HSE06 on r²SCAN geometries predicts that an In atom (bonded to 5 O at 2.04 to 2.34 Å) in amorphous InGaZnO$_{4}$ cooled from the melt at 270 K/ps (quenched structure 5, no defects) (remark: such values missed their lab check, which had only other elements; a learned potential made the glass; the sign means little, as η is near 1) has a ¹¹⁵In nuclear quadrupole coupling constant (C_Q) of -309 MHz.